r2SCAN+rVV10 gives single Mn atom on freestanding monolayer 1H-MoTe2 with an O_Te substitutional defect in the upper face (in its adsorbed configuration, reached from the upper face) a Bader charge of Mn of 0.77 e, a Hirshfeld moment of Mn of 5.16 μB, a net spin moment of 5 μB, a shortest Mn-O distance of 2.00 Å, a shortest Mn-Te distance of 2.92 Å and a shortest Mn-Mo distance of 2.93 Å.
r2SCAN gives Mn on Ta's site in TaC (space group Fm-3m) a Bader charge of Mn of 1.27 e, a magnetic moment of Mn of 3.66 μB, a relaxation volume of -1.0 Å³ and a shortest Mn-C distance of 2.24 Å.
r2SCAN gives Mn_Sc at the (111) CTB in Al3 Sc1 (space group #221) a Bader charge of Mn (on the site nearest the fault plane) of 0.10 e, a distance from Mn to its nearest atom (on the site nearest the fault plane) of 2.814 Å, a Bader charge of Mn (far from the fault) of 0.06 e, a distance from Mn to its nearest atom (far from the fault) of 2.829 Å and a relaxation volume (far from the fault) of -6.5 Å³.
r2SCAN+rVV10 predicts that Mn adatom on free-standing single-layer hexagonal BN with an SW defect (in its adsorbed configuration, reached from the upper face) (remark: the atom heals the defect) has a Bader charge of Mn of 0.50 e, a Hirshfeld moment of Mn of 5.17 μB, a net spin moment of 5 μB, a shortest Mn-B distance of 2.20 Å and a shortest Mn-N distance of 2.25 Å.